DFT results

GGA-PBE run on ScAlN2 (R-3m), Si substituting for N, 7.14% Si finished: unit-cell edge length a = 3.149 Å, lattice parameter c = 14.96 Å, ⟨dNN⟩ (dopant site, 6-fold coordination) = 2.463 Å, lattice volume change on a per-atom basis = 7.078 %
GGA-PBEsol run on ordered Ge0.375Si0.625 (R3m, No. 160), C atom occupying a Ge lattice site (site 5 of 6), 1 of 18 replaced finished: unit-cell edge length a = 3.877 Å, lattice parameter c = 75.90 Å, ⟨dNN⟩ (dopant site, 4-fold coordination) = 2.067 Å, lattice volume change on a per-atom basis = -2.479 %
LDA run on ordered Ga0.375Al0.625N (Cm, No. 8) finished: unit-cell edge length a = 20.86 Å, b-axis length = 3.118 Å, lattice parameter c = 5.391 Å
GGA-PBE run on Cu2 In1 Sb1 (P-6m2, No. 187) finished: unit-cell edge length a = 4.192 Å, lattice parameter c = 5.089 Å, D_calc = 7.799 g cm⁻³, average nearest-neighbor distance ⟨dNN⟩ = 2.627 Å, shortest interatomic contact = 2.519 Å
GGA-PBEsol run on Ta3Mo3N4 (P4mm), P substituting for N (site 3 of 4), 25% P finished: unit-cell edge length a = 3.029 Å, lattice parameter c = 13.75 Å, ⟨dNN⟩ (dopant site, 6-fold coordination) = 2.597 Å, lattice volume change on a per-atom basis = 10.93 %
GGA-PBEsol run on Nb1 O4 Ti1 (Cmmm, No. 65) finished: unit-cell edge length a = 6.619 Å, b-axis length = 6.750 Å, lattice parameter c = 2.957 Å, D_calc = 5.148 g cm⁻³, average nearest-neighbor distance ⟨dNN⟩ = 1.984 Å, shortest interatomic contact = 1.972 Å
GGA-PBEsol run on ordered In0.25Ga0.5Al0.25As (P3m1, No. 156) finished: unit-cell edge length a = 4.078 Å, lattice parameter c = 13.46 Å
PBE+D3(BJ) run on ordered PtSSe0.5Te0.5 (Pm, No. 6), I atom occupying a Te lattice site, 1 of 4 replaced finished: unit-cell edge length a = 5.019 Å, b-axis length = 3.718 Å, lattice parameter c = 6.481 Å, ⟨dNN⟩ (dopant site, 3-fold coordination) = 2.733 Å, lattice volume change on a per-atom basis = 1.425 %